{"formula": "La5Ge3C", "sg": "P63/mcm", "xc": "r²SCAN", "nearest neighbours (La–C) [Å]": 2.65, "nearest neighbours (La–Ge) [Å]": 3.22}
{"formula": "TcNaBr5", "sg": "C2/c", "xc": "HSE06", "calculated least direct gap [eV]": 1.84}
{"formula": "C4H10Cl4MoO2", "sg": "Cc", "xc": "r2SCAN+rVV10", "effective density of valence states at 300 K [per cm³]": 1e+21, "distance to the next valence band of its spin [eV]": 0.00, "distance to the valence top of the other spin [eV]": 1.85}
{"formula": "Zn3CaGe2", "sg": "C2/m", "xc": "r²SCAN", "energy of formation [eV per atom]": -0.3}